{"compound": "Rb2HfI6", "space_group": "#164", "method": "r2SCAN+rVV10", "total magnetic moment per atom [μB per atom]": 0.00}
{"compound": "Li2B3N3Br2", "space_group": "#150", "method": "rev-vdW-DF2", "total magnetic moment per atom [μB per atom]": 0.00}